Simulation summary

Formula & System & Method & Remark & Result \\
\hline
ferroelectric orthorhombic hafnia & defect pair of aluminum substituting for hafnium and titanium substituting for hafnium, most favourable atomic arrangement for each defect charge & HSE & the pair may not be bound; not checked against measurements & relaxation volume at charge -2, Fermi level at the top of the valence band -0.1 Å3; relaxation volume in charge state -2 with the Fermi level at the conduction band minimum -2.9 Å3 \\
MoCl5 adsorbed on fluorinated β-Ga2O3(010), with 2.9 terminal F and 8.7 bridging F per nm² & coverage 0.73 per nm², intact & r2SCAN+rVV10 & the surface is metastable, as it has a lower form; at best metastable, as a reacted form is lower in r2SCAN+rVV10 & closest bonding distance of adsorbate Cl to surface Ga 2.39 Å; closest bonding distance of adsorbate Mo to surface F 2.01 Å; largest change in Mo-Cl bond length on adsorption 0.239 Å \\
wurtzite aluminum nitride & defect pair of carbon substituting for nitrogen and calcium substituting for aluminum, +1 charge state, S = 1/2, symmetry close to Cs & PBEsol on HSE06 geometries & this charge is never the stable one & summed spin population Σρ(Al) 0.02 electrons; summed spin population Σρ(C) 0.00 electrons; summed spin population Σρ(Ca) 0.05 electrons; summed spin population Σρ(N) 0.94 electrons \\
amorphous In-Ga-Zn oxide (In:Ga:Zn = 2:1:3) & O atom (bonded to 3 In and 1 Zn; 2.79 Å from the defect) at an O vacancy holding one H (charge +1; as H on metal; the missing O was bonded to 2 In and 2 Zn; nearest metals Zn at 2.0 Å, In at 2.3 Å, In at 2.3 Å, Zn at 3.0 Å and Zn at 3.1 Å) & LAK on r2SCAN geometries & such values missed their lab check; a learned potential made the glass & ¹⁷O QCC (C_Q) 1.90 MHz \\